clean (100)-oriented TiN surface, surface Ti atom (bonded to 5 N, and to Cl of the adsorbate; 0.1 Å below the adsorbate-free surface's top heavy atom; one of 3 alike) beside intact adsorbed BCl3, coverage 0.86 per nm²
functional: r²SCAN ΔSCF on r²SCAN+rVV10 geometries
remark: its lab check passed, but had no case like this; its calibration, in a metal, may not carry over
binding energy Eb of the titanium 2p3/2 level with respect to the Fermi energy after calibration to one experimental line: 454.78 eV

bare TiSi₂ (001) substrate (C54 phase), surface Ti atom (bonded to 7 Si, and to N of the adsorbate; level with the adsorbate-free surface's top heavy atom) beside intact adsorbed NH2, coverage 0.64 per nm²
functional: r²SCAN ΔSCF on r²SCAN+rVV10 geometries
remark: its lab check passed, but had no case like this; the thin slab distorts; the surface is metastable, as it has a lower form; its calibration, in a metal, may not carry over
binding energy Eb of the titanium 2p3/2 level with respect to the Fermi energy after calibration to one experimental line: 453.96 eV